DFT results

SrZn4Ge3 (P4/mmm), Hf_Sr center, x_Hf = 25% by DFT (r2SCAN) -> DOS near E_F (about ±0.4 eV) 0.230 states/eV per atom